| formula | space group | method | formation energy [eV/atom] |
|---|---|---|---|
| AlLiMo4O8 | No. 216 | hybrid DFT (HSE06) | -2.0 |